DFT results

- bare TiN(100), reaction C2H5S* → C2H4 + SH* at a full inhibitor layer of diethyl disulfide (bound by Et2S2 → 2 C2H5S*; 2.8 per nm²), 1.78 nm² cell: r2SCAN+rVV10 (remark: this method missed its lab check on layers' densities and losses) energy change of reaction, with the products still adsorbed 1.11 eV, reaction energy with products at infinite separation 1.46 eV, ΔE$_{des}$ (gaseous product) 0.35 eV
- clean W(110), reaction Hf(NMe2)4 → C8H23HfN4* + H* (by C-H scission; Hf(NMe2)4 = tetrakis(dimethylamido)hafnium) at a full inhibitor layer of 1-octanethiol (bound by OctSH → C8H17S* + ½ H2; 6.1 per nm²), supercell area 1.48 nm², p$_{gas}$ = 10 Pa: transition-state theory on r2SCAN+rVV10 (remark: not checked against measurements; from a constrained structure, not a true saddle; with estimated vibrations) log10 of the pre-exponential factor for the reaction from the adsorbed state in s⁻¹ at 250 °C 8.5, log10[k(250 °C)/s⁻¹] for the adsorbed precursor state reacting -101.3
- bare Cu(100), reaction [C4H9S]* + MoCl5 → Cl* + [C4H9S]MoCl4 at a full inhibitor layer of butanethiol (bound by BuSH → C4H9S* + ½ H2; 5.9 per nm²), 1.01 nm² cell: rev-vdW-DF2//r2SCAN+rVV10 (remark: not checked against measurements; a lower path may exist; an inhibitor lifts off the surface, over an unknown barrier; from a constrained structure, not a true saddle; includes a rearrangement of the surface; other bonds change too; the top may be a constrained point on the way into the layer) ΔE‡ relative to the separated reactants 0.84 eV
- methyl-functionalized amorphous SiO$_{2}$ (model of SiOCH) with 2.8 Si-CH$_{3}$/nm² and 1.4 OH/nm², reaction O-H* + AlHMe2 → O-AlHMe* + CH4 (AlHMe2 = hydridodimethylaluminium) at a full inhibitor layer of (dimethylamino)trimethylsilane (bound by SiMe3(NMe2) + H* → SiC3H9* + C2H7N; 0.7 per nm²), supercell area 1.45 nm², p$_{gas}$ = 10 Pa: transition-state theory on ωB97M-V//r2SCAN+rVV10 (remark: not checked against measurements; one patch of a glass that a learned potential made; the slab may have a lower form; with estimated vibrations) log10[k(250 °C)/s⁻¹] for the adsorbed precursor state reacting -1.8
- wurtzite CoO(0001) with 5.7 bridging OH per nm² (a model of cobalt's native oxide), reaction Ru(tmm)(CO)3 → C7H5O3Ru* + H* (by C-H scission, and then H2O leaves to the gas; Ru(tmm)(CO)3 = tricarbonyl(trimethylenemethane)ruthenium) at a full inhibitor layer of butylphosphonic acid (bound by BuPO3H2 → PC4H10O3* + H*; 2.8 per nm²), less one molecule per cell,, 1.40 nm² cell, gas at 10 Pa: transition-state theory on HSE06-D3(BJ)//r2SCAN+rVV10 (remark: not checked against measurements; from a constrained structure, not a true saddle; the highest top is that of the by-product's leaving; the true top may be higher; with estimated vibrations) log10[k(250 °C)/s⁻¹] for the adsorbed precursor state reacting -5.0
- hydroxylated m-HfO$_{2}$(-111) (2.3 terminal OH/nm², 2.3 bridging OH/nm²), bis(ethylcyclopentadienyl)ruthenium adsorbed on a full inhibitor layer of aniline (bound by aniline + OH* → C6H6N* + H2O; 4.6 per nm²), less one molecule per cell,, 1.31 nm² supercell: r2SCAN+rVV10 nearest-neighbor distance from the molecule's Ru to inhibitor H 3.01 Å, height of the precursor Ru atom above the topmost heavy atom of the undisturbed layer 2.6 Å, Bader net charge of the adsorbate 0.00 e
- bare Pnma-NiSi(010) (b < a, c), reaction MoO2Cl2 → MoO2Cl2* (between the inhibitors) at a full inhibitor layer of butanethiol (bound by BuSH → C4H9S* + H*; 4.4 per nm²), less one molecule per cell,, supercell area 1.13 nm², p$_{gas}$ = 10 Pa: transition-state theory on optB88-vdW//r2SCAN+rVV10 (remark: not checked against measurements; from a constrained structure, not a true saddle; the reference layer relaxed to a lower form; the slab has a lower form; the top may be a constrained point on the way into the layer; with estimated vibrations) log10[k(400 °C)/s⁻¹] for the adsorbed precursor state reacting 9.1
- bare Ru(0001), bis(cyclopentadienyl)dimethylhafnium adsorbed on a full inhibitor layer of butanethiol (bound by BuSH → C4H9S* + ½ H2; 5.7 per nm²), 1.57 nm² cell, gas at 10 Pa: transition-state theory on r2SCAN+rVV10 (remark: not checked against measurements; with estimated vibrations) common logarithm of the fraction of sites occupied by the intact molecule at equilibrium at 250 °C, disregarding reactions -9.4